DFT results

1. the reaction SiF3N(CH3)2* → SiF2N(CH3)2* + F* on Ni/Si-terminated NiSi(111): optB88-vdW//rev-vdW-DF2 (remark: the same calculation in rev-vdW-DF2 missed its lab check; the saddle is mainly another motion than the bond's breaking) activation barrier from the adsorbed reactant 0.49 eV, energy of the transition state relative to the gas-phase reactant -0.23 eV
2. the reaction CH2NCH* → CH2NC* + H* on Mo/N-terminated β-Mo2N(001): optB88-vdW//rev-vdW-DF2 (remark: the same calculation in rev-vdW-DF2 missed its lab check; the program warned about an electronic state) activation barrier from the adsorbed reactant 0.63 eV
3. the reaction Ni(tmeda)* → Ni* + tmeda* on Si-terminated NiSi2(111), tmeda: tetramethylethylenediamine: r²SCAN+rVV10//rev-vdW-DF2 (remark: the same calculation in rev-vdW-DF2 missed its lab check) activation barrier from the adsorbed reactant 0.50 eV
4. reaction AlH2(Cp)* → AlH(Cp)* + H* on Al-terminated θ-CuAl2(001): r²SCAN+rVV10//rev-vdW-DF2 (remark: the same calculation in rev-vdW-DF2 missed its lab check; the saddle is mainly another motion than the bond's breaking) activation barrier from the adsorbed reactant 0.71 eV, energy of the transition state relative to the gas-phase reactant -1.31 eV
5. the reaction Si(CH3)3* → Si(CH3)2* + CH3* on Ni(111): r²SCAN+rVV10//rev-vdW-DF2 (remark: the same calculation in rev-vdW-DF2 missed its lab check) activation barrier from the adsorbed reactant 0.30 eV
6. surface reaction CH3C(C)CHC(C)CH3_ads → CH3C(C)CHC(C)CH2_ads + H_ads on Ru(0001) with 3.9 × 10¹⁴ cm⁻² of preadsorbed O, 1.02 nm² cell: rev-vdW-DF2 (remark: this method missed its lab check on clean surfaces' barriers; the layer rearranges into a higher form than its reference, and a lower one may exist) activation barrier from the adsorbed reactant 1.05 eV, reverse activation barrier from the separately adsorbed products 0.54 eV, energy of the transition state less that on the clean surface, both relative to the gas 0.77 eV
7. surface dissociation step SiCl2* + * → SiCl* + Cl* on Si/Ti-terminated Ti5Si3(0001): rev-vdW-DF2 (remark: this method missed its lab check; the program warned about an electronic state; the barrier may be too low, as DFT didn't follow the whole path; the saddle is mainly another motion than the bond's breaking) activation barrier from the adsorbed reactant 0.64 eV, energy of the transition state relative to the gas-phase reactant -2.96 eV
8. reaction Ta((CH3)3CN)(NH)* → Ta((CH3)3CN)N* + H* on N-terminated ε-TaN(10-11): r²SCAN+rVV10//rev-vdW-DF2 (remark: the same calculation in rev-vdW-DF2 missed its lab check) activation barrier from the adsorbed reactant 0.99 eV
9. surface dissociation step SiI3CH2CHCH2* + * → SiI2CH2CHCH2* + I* on Co/Si-terminated CoSi(100): optB88-vdW//rev-vdW-DF2 (remark: the same calculation in rev-vdW-DF2 missed its lab check) activation barrier from the adsorbed reactant 0.20 eV, energy of the transition state relative to the gas-phase reactant -2.16 eV
10. MoBr2(ads) → MoBr(ads) + Br(ads) on the Mo(110) surface: RPBE//rev-vdW-DF2 (remark: the barrier may be too low, as DFT didn't follow the whole path) activation barrier from the adsorbed reactant 0.43 eV
11. formation of cyclo[C(CCH)CCHCHCH]* and H* from cyclo[C(CHCH)CCHCHCH]* on the Ir(211) facet: r²SCAN+rVV10//rev-vdW-DF2 (remark: the same calculation in rev-vdW-DF2 missed its lab check) activation barrier from the adsorbed reactant 0.59 eV
12. surface dissociation step NH2CH2CH2NH* + * → NH2CH2CH2N* + H* on Al/Ni-terminated NiAl(110): rev-vdW-DF2 (remark: this method missed its lab check) activation barrier from the adsorbed reactant 0.97 eV
13. decomposition of adsorbed Rh(CH2CHCH2)3 to adsorbed Rh(CH2CHCH2)2 and adsorbed CH2CHCH2 on Rh(111) with 5.1 preadsorbed H atoms per nm², 1.57 nm² cell: RPBE//rev-vdW-DF2 (remark: only an estimate, as no saddle converged; the reactant is unbound in this method, so this means little) activation barrier from the adsorbed reactant 0.20 eV
14. surface dissociation step CH3NH2* + * → CH2NH2* + H* on Al/Sc-terminated Al3Sc(111): rev-vdW-DF2 (remark: this method missed its lab check) activation barrier from the adsorbed reactant 1.38 eV, energy of the transition state relative to the gas-phase reactant 0.22 eV
15. Ti(HF)NF(a) → TiNF(a) + HF(a), TiN(100), N/Ti termination: rev-vdW-DF2 (remark: this method missed its lab check; freeing the products takes more than this barrier; a reactant or product has no intact minimum) activation barrier from the adsorbed reactant 0.28 eV
16. elementary step SiHI* → SiH* + I* on the Si-terminated (011) surface of PtSi (axes b < a < c): RPBE//rev-vdW-DF2 activation barrier from the adsorbed reactant 0.22 eV
17. cleavage of CHCHCHCHCH* into CHCHCH* and C2H2* on MnP-type RhSi(011) terminated by Si (axis convention b < a < c): rev-vdW-DF2 (remark: this method missed its lab check) activation barrier from the adsorbed reactant 1.25 eV
18. dissociation of adsorbed SiBrCl2 into adsorbed SiCl2 and adsorbed Br on the Si-terminated (021) surface of C49-TiSi2 (indexed with a < c < b): rev-vdW-DF2 (remark: this method missed its lab check) activation barrier from the adsorbed reactant 0.45 eV
19. COH* dissociation into OH* and C* on the Al-terminated RuAl(100) surface: rev-vdW-DF2 (remark: this method missed its lab check) activation barrier from the adsorbed reactant 0.04 eV
20. elementary step SiH2CH2CHCH2* → SiHCH2CHCH2* + H* on the Si-terminated (011) surface of IrSi (axes b < a < c): optB88-vdW//rev-vdW-DF2 (remark: the same calculation in rev-vdW-DF2 missed its lab check) activation barrier from the adsorbed reactant 0.32 eV
21. reaction Ru(CH3NC(CH3)NCH2)(Me-amd)(CO)2* → Ru(Me-amd)(CO)2* + CH3NC(CH3)NCH2* on Ru/Si-terminated CsCl-type RuSi(110), Me-amd: N,N'-dimethylacetamidinate: RPBE//rev-vdW-DF2 activation barrier from the adsorbed reactant 0.91 eV
22. reaction Ti(CH3NCH2)* → Ti* + CH3NCH2* on Al-terminated γ-TiAl(110): optB88-vdW//rev-vdW-DF2 (remark: the same calculation in rev-vdW-DF2 missed its lab check; the surface itself rearranges; a much lower path may exist) activation barrier from the adsorbed reactant 1.69 eV
23. CH3NH(a) → CH3(a) + NH(a) at the Al-terminated Al3Ti(110) surface: RPBE//rev-vdW-DF2 activation barrier from the adsorbed reactant 1.87 eV
24. Rh(CH3)F5(a) → RhF5(a) + CH3(a), RhAl(110), Al/Rh termination: rev-vdW-DF2 (remark: this method missed its lab check; the barrier may be far too high, as the path may not begin at the reactant's lowest pose; only an estimate, as no saddle converged) activation barrier from the adsorbed reactant 0.51 eV
25. the reaction OC(O)CC(O)CF2O* → CF2C(O)CC(O)O* + O* on Cu(111): optB88-vdW//rev-vdW-DF2 (remark: the same calculation in rev-vdW-DF2 missed its lab check) activation barrier from the adsorbed reactant 1.30 eV
26. the reaction SiH2I2* → SiH2I* + I* on Si-terminated ZrSi2(021) (axes c < a < b): RPBE//rev-vdW-DF2 (remark: the reactant is unbound in this method, so this means little; the top lies below the separated reactants or products) activation barrier from the adsorbed reactant -0.12 eV
27. the reaction Al(C2H5)3F* → Al(C2H5)3* + F* on Al-terminated Al3Ta(110): r²SCAN+rVV10//rev-vdW-DF2 (remark: the same calculation in rev-vdW-DF2 missed its lab check; only an estimate, as no saddle converged) activation barrier from the adsorbed reactant 1.03 eV
28. reaction C2* → 2 C* on Si-terminated tetragonal WSi2(112): RPBE//rev-vdW-DF2 (remark: the surface itself rearranges) activation barrier from the adsorbed reactant 1.85 eV
29. Al(CH3)3Cl(ads) → Al(CH3)3(ads) + Cl(ads) on the Co(0001) surface: rev-vdW-DF2 (remark: this method missed its lab check; a bond is so stretched that an adsorbate may be little more than its pieces; only an estimate, as no saddle converged; a reactant or product has no intact minimum) activation barrier from the adsorbed reactant 0.19 eV
30. surface dissociation step CoH(PF2)* + * → Co(PF2)* + H* on Al/Co-terminated CoAl(110): r²SCAN+rVV10//rev-vdW-DF2 (remark: the same calculation in rev-vdW-DF2 missed its lab check; the energy of spin polarization is rev-vdW-DF2's; may be too high, as its change with spin is borrowed; the slab's lower magnetic state isn't used) activation barrier from the adsorbed reactant 0.10 eV